DFT results

1. a free-standing (010) film of 6 cation layers cut from monoclinic (P21/c) Hf0.5Zr0.5O2, Hf and Zr in alternate planes, with 1 × (3 O replaced by 2 N) on each face per 27 Å² cell: one-shot HSE06 on r2SCAN+rVV10 orbitals and geometries (remark: this method missed its lab check; the k-mesh can miss a band edge) ionisation energy from the bulk band edge (face with the higher vacuum level) 6.96 eV
2. freestanding ZrO2 membrane with (100) faces and 6 cation layers, derived from the polar oIII polymorph (Pca2_1), polar axis [001], bare (1×2) slab, 1 Ba on Zr sites and 1 oxygen vacancy per 51 Å², dopants in the 2nd cation layer: one-shot HSE06 on r2SCAN+rVV10 orbitals and geometries (remark: not checked against measurements; includes a lasting rearrangement of the host; the k-mesh can miss a band edge) ionization energy of the surface near the dopants 8.35 eV, energy from the valence band maximum to the vacuum level at the far face 8.35 eV, dopant-side electron affinity 3.12 eV, E_EA at the face opposite the dopant side 3.12 eV, theoretical E_g (counting any surface states) 5.23 eV
3. freestanding HfO2 membrane with (010) faces and 6 cation layers, derived from the polar oIII polymorph (Pca2_1), polar axis ∥ c, double-sided NH3 adsorption at 2 per 26 Å² per face: HSE06 on r2SCAN+rVV10 geometries (remark: this method missed its lab check; sensitive to the arrangement of H; the k-mesh can miss a band edge) bulk-referenced ionization potential (average of the two surfaces) 5.19 eV
4. unsupported (001) nanosheet comprising 6 cationic layers of m-HfO2 (P21/c), 2×1 surface cell, unpassivated surfaces, 1 Ta_Hf and 1 N_O co-doping per 53 Å² supercell, dopants in the first (outermost) cation layer: r2SCAN+rVV10 (remark: not checked against measurements; the k-mesh can miss a band edge) ionization energy of the surface near the dopants 6.93 eV, energy from the valence band maximum to the vacuum level at the far face 7.34 eV, dopant-side electron affinity 3.20 eV, E_EA at the face opposite the dopant side 3.61 eV, theoretical E_g (counting any surface states) 3.73 eV